Q: What does r2SCAN give for monoclinic Ba8InSn2 [C2/m]?
A: The size of the spin moment per indium atom with spin-orbit interaction included is 0.26 μ_B.

Q: What does r2SCAN give for cubic ZrCuAuIn [F-43m]?
A: The unscreened Drude plasma frequency ħω_p is 5.07 eV, the lowest volume plasmon energy E_p is 13.02 eV, the interband transition threshold is 0.48 eV, the absorptance averaged over the solar spectrum in the opaque limit is 48 %, the luminous transmittance of a 10 nm thick film is 26 % and the ⟨ε_2^inter⟩ (800–2500 nm) is 14.